Computed values

r2SCAN gives AlSb (F-43m) (-3.6% biaxial strain in the (001) plane, other dimensions held) a softest optical mode frequency at q = 0 (negative if unstable) of 340.2 cm⁻¹.